Calculated properties

Task: estimate the rev-vdW-DF2 result for the reaction CH3NH2* → CH3NH* + H* on Si/Ti-terminated Ti5Si3(0001) (remark: the program warned about an electronic state).
Answer: N-H distance in the transition state (breaking bond) 1.27 Å, magnitude of the transition state's imaginary frequency (rigid slab) 914 cm-1, net Bader charge on the adsorbate in the transition state -0.40 e and zero-point correction to the forward barrier -0.21 eV

Task: estimate the rev-vdW-DF2 result for adsorbed CH2C(CH2)NH2 → adsorbed CH2C(CH2)NH + adsorbed H on η2-CuAl(001) with Al/Cu termination, lattice axes labelled so that b < c < a.
Answer: N-H distance in the transition state (breaking bond) 1.42 Å, magnitude of the transition state's imaginary frequency (rigid slab) 950 cm-1, net Bader charge on the adsorbate in the transition state -1.34 e and zero-point correction to the forward barrier -0.21 eV

Q: What does rev-vdW-DF2 give for the reaction NH* + O* → OH* + N* on Si-terminated CoSi2(111) precovered with 9.9 N per nm² (1.12 nm² cell) (remark: the surface itself rearranges; the program warned about an electronic state; the layer rearranges into a higher form than its reference, and a lower one may exist; may include a further rebuilding of the surface)?
A: The N-H distance in the transition state (breaking bond) is 1.30 Å, the H-O distance in the transition state (forming bond) is 1.32 Å, the magnitude of the transition state's imaginary frequency (rigid slab) is 1305 cm-1, the net Bader charge on the adsorbate in the transition state is -2.81 e and the zero-point correction to the forward barrier is -0.16 eV.

Task: estimate the rev-vdW-DF2 result for the dissociation of adsorbed N2H4 into adsorbed NH2NH and H on Rh(111) with 1.9 preadsorbed Cp ligands per nm² (1.57 nm² of surface per periodic cell).
Answer: N-H distance in the transition state (breaking bond) 1.53 Å, magnitude of the transition state's imaginary frequency (rigid slab) 847 cm-1, net Bader charge on the adsorbate in the transition state -0.06 e and zero-point correction to the forward barrier -0.22 eV

Task: estimate the rev-vdW-DF2 result for N2H4(ads) → NH2NH(ads) + H(ads) on Mo(110) at a PF3 precoverage of 3.6 nm⁻² (1.12 nm² of surface per periodic cell) (remark: the barrier may be too high, as the path starts above the reactants' lowest state).
Answer: N-H distance in the transition state (breaking bond) 1.33 Å, magnitude of the transition state's imaginary frequency (rigid slab) 1242 cm-1, net Bader charge on the adsorbate in the transition state -0.17 e and zero-point correction to the forward barrier -0.19 eV

Q: What does rev-vdW-DF2 give for the reaction TaH(NH2)Cp2* → TaHCp2(NH)* + H* on N-terminated ε-TaN(10-11)?
A: The N-H distance in the transition state (breaking bond) is 1.35 Å, the magnitude of the transition state's imaginary frequency (rigid slab) is 1297 cm-1, the net Bader charge on the adsorbate in the transition state is -1.45 e and the zero-point correction to the forward barrier is -0.17 eV.

Q: What does rev-vdW-DF2 give for *CNH2 → *CNH + *H on Ni2Al3(10-11) (Al-terminated)?
A: The N-H distance in the transition state (breaking bond) is 1.60 Å, the magnitude of the transition state's imaginary frequency (rigid slab) is 1331 cm-1, the net Bader charge on the adsorbate in the transition state is -2.99 e and the zero-point correction to the forward barrier is -0.25 eV.